Calculated properties

Q: What does r²SCAN+rVV10 give for N2 on bare beta-Ga2O3(010) (coverage 0.73 × 10¹⁴ cm⁻², molecular state) (remark: the surface is metastable, as it has a lower form)?
A: The deformation energy of the surface is 0.05 eV, the deformation energy of the adsorbate is 0.00 eV, the interaction energy of the deformed adsorbate and surface is -0.45 eV, the nonlocal dispersion term of the adsorption energy is -0.12 eV, the zero-point energy change on adsorption is 0.04 eV and the highest harmonic wavenumber of the adsorbate is 2436 cm-1.

Task: estimate the RPBE//r²SCAN+rVV10 result for the reaction MoF6 → MoF5* + F* (dissociative adsorption) on bare α-Al2O3(0001) (1.37 nm² cell) (remark: r2SCAN+rVV10 missed its lab check on barriers; a barrierless path may exist; a lower path may exist; other bonds change too; the path was followed in a higher electronic state; the saddle covers only part of the step; the saddle may be that of another motion).
Answer: reverse barrier 3.16 eV

Task: estimate the r²SCAN ΔSCF result for O(i)–H(i) in alpha-quartz SiO2 (P3221) (charge -1, atom: Si with 5 O at 1.67 to 1.75 Å, 1.4 Å from the defect) (remark: such values missed their lab check; the frozen core may make Si's shifts 10 to 20% too large).
Answer: core-level Si 2p binding-energy shift (relative to the perfect crystal) -1.77 eV, initial-state part of the Si 2p shift (relative to the perfect crystal) -1.60 eV and final-state (screening) part of the Si 2p shift (relative to the perfect crystal) -0.17 eV

Task: estimate the PBE0-D3(BJ)//ωB97X-D3(BJ) result for the gas-phase dissociative ionization e⁻ + Cr(acac) → Cr⁺ + acac + 2 e⁻ (acac: acetylacetonato) (remark: not checked against measurements).
Answer: thermochemical threshold energy at 0 K 10.37 eV

Q: What does RPBE//rev-vdW-DF2 give for the reaction H2* → 2 H* on Al-terminated θ-CuAl2(001)?
A: The activation barrier from the adsorbed reactant is 0.73 eV and the energy of the transition state relative to the gas-phase reactant is 0.74 eV.

Q: What does r²SCAN molecular dynamics give for the recoil ejection of Cl from the surface of OH/H-terminated Si(100)-(2×1) (one of each per dimer, all OH on the same side of the row) after replacement of 3.4 OH per nm² by Cl (1.18 nm² slab at 0 K, outermost Cl launched along the outward normal, 1 bond to substrate Si) (remark: this method missed its lab check on differences between elements' cohesive energies)?
A: The threshold recoil energy is 4.97 eV and the ratio of the threshold recoil energy to the frozen-atom removal energy is 1.21.

Q: What does PBE0-D3(BJ)/SMD//B3LYP-D4 give for the aqueous oxidation of the Si-Si bond of Si(SiH3)(PH2)(OH)-SiH3 (a cluster model of silicon with phosphorus) by peracetic acid (multistep oxidation in 1 M etchant with 3 extra explicit solvent waters) (remark: this method missed its lab check; the change with temperature is unreliable)?
A: The log10 of the Eyring rate per bond in s⁻¹ (80 °C, 1 mol/L of etchant) is -0.4.

Task: estimate the PBEsol + a Boltzmann size-effect model result for fcc Ca (Fm-3m) (single-crystalline, specularity parameter p = 0, average over crystal orientations).
Answer: thin-film resistivity at 295 K (5 nm thick) 21.8 μΩ cm, thin-film resistivity at 295 K (10 nm thick) 16.1 μΩ cm, thin-film resistivity at 295 K (20 nm thick) 13.0 μΩ cm and thin-film resistivity at 295 K (50 nm thick) 11.1 μΩ cm

Task: estimate the DD-r²SCAN result for H(i)–N(As) in zinc-blende GaAs (F-43m) (ground-state configuration in each charge state).
Answer: lowest principal value of the elastic dipole (positive if it expands the crystal) (charge 0) -9.9 eV, middle principal value of the elastic dipole (positive if it expands the crystal) (charge 0) -9.9 eV and highest principal value of the elastic dipole (positive if it expands the crystal) (charge 0) 4.2 eV

Q: What does r²SCAN+rVV10//rev-vdW-DF2 give for the reaction Al(Me-amd)(CH3)* → Al(CH3)* + Me-amd* on Al/Ir-terminated IrAl(110) (Me-amd: N,N'-dimethylacetamidinate) (remark: this method puts whole depositions too far uphill)?
A: The reaction energy (each species adsorbed separately) is -0.21 eV.

Task: estimate the rev-vdW-DF2 result for atomic carbon adsorbed on ruthenium (0001) with CO preadsorbed at 9.8 per nm² (lateral cell area: 1.02 nm²).
Answer: net Bader charge on the adsorbate -0.54 e, work function change on adsorption -0.09 eV and highest harmonic wavenumber of the adsorbate 582 cm-1

Q: What does PBEsol on rescaled r²SCAN geometries give for the Mg-F pair (Mg on Cu's site and F on Cu's site) in Cu (Fm-3m) (108-site supercell) (remark: not checked against measurements; only an order of magnitude, with no vibrational entropy)?
A: The log10 of the equilibrium pairing constant (the pairs' concentration over the product of the lone atoms', all per host atom, in dilute solution at 100 °C) is 9.2 and the log10 of the equilibrium pairing constant (the pairs' concentration over the product of the lone atoms', all per host atom, in dilute solution at 400 °C) is 4.9.

Task: estimate the PBEsol result for polar orthorhombic (Pca21) HfO2 with Yb on 18.8% of the cation sites and compensating vacancies on 4.69% of the O sites (stress-free, one quasi-random Hf26Yb6O61 cell, single domain, axis 1 the long one and 3 along the polarization as counted from fluorite) (remark: not checked against measurements; the polar phase is strongly distorted; a more distorted form of the stress-free polar phase is lower).
Answer: piezoelectric constant e33 0.25 C/m², piezoelectric constant e31 1.03 C/m², piezoelectric constant e32 -0.02 C/m², piezoelectric constant e15 0.39 C/m² and piezoelectric constant e24 0.86 C/m²

Task: estimate the RPBE on r²SCAN geometries result for vacancy-assisted Mg migration in cubic RuAl (Pm-3m) (on the Ru sublattice, in a pair with one Ru vacancy) (remark: the same calculation in r2SCAN missed its lab check; an upper bound).
Answer: activation energy of diffusion at a fixed vacancy concentration 1.94 eV

Task: estimate the HSE06 ΔSCF on r²SCAN geometries result for H(i)–Si(Hf) in m-HfO2 (charge -1, atom: O with 1 Si at 1.63 Å and 2 Hf at 2.10 to 2.20 Å, 1.6 Å from the defect) (remark: such values missed their lab check).
Answer: core-level O 1s binding-energy shift (relative to the same site in the perfect crystal) 0.95 eV and core-level O 1s binding-energy shift (relative to the mean over O's sites in the perfect crystal) 0.69 eV

Q: What does PBEsol give for wurtzite Zn0.67Mg0.33O with 4.17% uncompensated vacancies on the oxygen sublattice (no applied stress, one SQS realization with cell contents Zn32Mg16O46) (remark: not checked against measurements)?
A: The lattice constant a is 3.226 Å and the lattice constant c is 5.128 Å.

Task: estimate the PBEsol result for tetragonal (P42/nmc) HfO2 with Al on 18.8% of the cation sites and compensating vacancies on 4.69% of the O sites (stress-free, one quasi-random Hf26Al6O61 cell) (remark: not checked against measurements; the tetragonal cell is distorted, and is tetragonal only on average).
Answer: mean optical permittivity 4.74

Q: What does r²SCAN+rVV10 give for one Xe atom in hydrogenated amorphous silicon carbide (a-SiC:H, 42 at.% H, Si40C44H60 cell) (at rest in the lowest-energy site of one cell, centered 1.5 Å from the nearest atom of the pristine glass, shortest contact Xe–H 2.42 Å) (remark: the glass is a bond-switching model)?
A: The Bader charge of Xe is 0.05 e, the largest displacement of an atom of the glass is 1.54 Å and the strain energy of the glass is 0.65 eV.

Q: What does r2SCAN give for bulk GaAs (F-43m) in which Zn substitutes for 6.25% of the Ga (N_Zn = 1.4×10²¹ cm⁻³) (periodic dopants in charge state q = 0, undoped lattice parameters from r2SCAN) (remark: the same calculation in HSE06 missed its lab check)?
A: The change from spin-orbit coupling in the optical effective mass (undoped host with as many holes in rigid bands) is 17 %.

Q: What does r²SCAN+rVV10 give for clean NiSi(010) with adsorbed NH2, face indexed in Pnma with b the shortest axis (coverage 0.89 × 10¹⁴ cm⁻², molecular state) (remark: not checked against measurements; the thin slab distorts; the surface is metastable, as it has a lower form)?
A: The adsorption energy (negative if bound) is -3.59 eV.

Task: estimate the PBE0-D3(BJ)//ωB97X-D3(BJ) result for the SnH(NH2) + NH2 dissociation channel of the isolated SnH(NH2)2 molecule (remark: not checked against measurements).
Answer: bond dissociation energy at 0 K 1.59 eV

Task: estimate the DD-PBE0 on HSE06 geometries result for a V(N) center in wurtzite AlN (charge +2, spin 1/2, about C3v symmetry, nucleus: N with 4 Al at 1.82 to 1.93 Å, 3.17 Å from the atom with the most spin, mean of 3 alike).
Answer: isotropic ¹⁴N hyperfine coupling a 2.40 MHz, axial ¹⁴N hyperfine coupling b (A∥ = a + 2b) 0.86 MHz, quadrupole coupling eQVzz/h of ¹⁴N 0.33 MHz and net spin on the atom (in its Voronoi cell) 0.017 electrons

Q: What does HSE06 give for N occupying the oxygen site in a-InGaZnO4 cooled from the melt at 3 K/ps (O site with Zn–O = 1.98 Å and In–O = 2.15, 2.17, 2.19 Å before defect formation) (remark: a learned potential made the glass; not checked against measurements, and a related check on crystals missed; a single hole may be bound too weakly; one site in one model)?
A: The effective correlation energy U is -0.03 eV.

Q: What does PBEsol give for diffusion of Ga-site Y via Ga vacancies in alpha-GaN (path: the lowest for long-range travel within one plane, charge -3) (remark: a rival form or path lies close; not checked against measurements)?
A: The lowest principal value of the saddle's elastic dipole less the ground state's orientation average (positive if it expands the crystal) is -4.1 eV, the middle principal value of the saddle's elastic dipole less the ground state's orientation average (positive if it expands the crystal) is 6.7 eV and the highest principal value of the saddle's elastic dipole less the ground state's orientation average (positive if it expands the crystal) is 11.1 eV.

Q: What does harmonic transition-state theory on rev-vdW-DF2 give for the reaction HCOOH* → CHOH* + O* on Rh(111) (remark: this method missed its lab check on barriers)?
A: The log10 of the forward rate constant in s⁻¹ (200 °C) is 1.3, the log10 of the forward rate constant in s⁻¹ (300 °C) is 3.2, the log10 of the forward rate constant in s⁻¹ (400 °C) is 4.5, the log10 of the backward rate constant in s⁻¹ (300 °C, per site at unit coverages) is 5.2 and the log10 of the reaction probability per collision from the gas (300 °C) is -7.0.

Q: What does r²SCAN with HSE06 band edges give for a H(O) center in normal spinel MgAl2O4 (under the most favourable growth conditions for the dopant, Δμ_H = -0.71 eV and Δμ_O = -5.61 eV relative to the elemental phases) (remark: not checked against measurements)?
A: The formation energy with Fermi level at valence band top (charge +1) is -3.50 eV, the formation energy with Fermi level at valence band top (charge -1) is 9.81 eV and the formation energy with Fermi level in mid gap is 0.09 eV.

Task: estimate the ωB97X-D3(BJ) result for gaseous Ge(CH2tBu)Cl3⁻ (doublet, anion of: trichloro(neopentyl)germane).
Answer: zero-point energy 4.182 eV

Q: What does B2GP-PLYP-D3(BJ)//ωB97X-D3(BJ) give for the gas-phase dissociative electron attachment e⁻ + TaEt → Ta + C2H5⁻ (remark: not checked against measurements; an atom's spin-orbit lowering may be too small)?
A: The thermochemical threshold energy at 0 K is 2.66 eV.

Task: estimate the r²SCAN+rVV10 on r²SCAN geometries result for an extra Tl atom in organosilicate glass (SiCOH), CH2 bridge fraction 25% (in charge state +1, E_F = (E_VBM + E_CBM)/2, averaged over the most favourable site per cell) (remark: not checked against measurements; the glass is a bond-switching model).
Answer: solution energy (against bulk Tl) 0.53 eV and solution energy (against a free Tl atom) -1.82 eV

Q: What does scalar-relativistic PBE0 give for an isolated pair of neutral Mg and Al atoms (lowest electronic state found, relative to the separate atoms) (remark: not checked against measurements)?
A: The interaction energy (0.35 Å apart) is 1038.8 eV, the interaction energy (0.4 Å apart) is 751.8 eV, the interaction energy (0.45 Å apart) is 567.6 eV, the interaction energy (0.5 Å apart) is 446.2 eV, the interaction energy (0.6 Å apart) is 281.6 eV and the interaction energy (0.7 Å apart) is 165.5 eV.

Q: What does ωB97X-D3(BJ) give for gaseous TaS2⁺ (singlet, cation of: tantalum disulfide)?
A: The Ta-S distance (center to ligand) is 2.101 Å and the S-Ta-S angle is 105 degrees.

Q: What does PBEsol (partly with r²SCAN force constants) + T-matrix and Boltzmann transport give for a Ga(Be) center in alpha-BeO (charge state +1, free-carrier scattering neglected, defect concentration 1 × 10²⁰ cm⁻³) (remark: the same calculation in r2SCAN missed its lab check on dopants that give free carriers; the defect's scattering is probably a little low)?
A: The mean phonon-defect scattering rate from the force-constant change alone (3 THz) is 0.22 ns⁻¹, the mean phonon-defect scattering rate from the force-constant change alone (4 THz) is 0.81 ns⁻¹, the mean phonon-defect scattering rate from the force-constant change alone (6 THz) is 5.9 ns⁻¹, the mean phonon-defect scattering rate from the force-constant change alone (8 THz) is 37 ns⁻¹, the mean phonon-defect scattering rate from the force-constant change alone (12 THz) is 46 ns⁻¹ and the mean phonon-defect scattering rate from the force-constant change alone (16 THz) is 30 ns⁻¹.